HSE06 run on Sn8Se5S3 [Cm] (remark: doubtful: it includes the strain energy of another functional's geometry) finished: energy relative to the composition-weighted average of SnS and SnSe in their Pnma forms = 3.013 meV/atom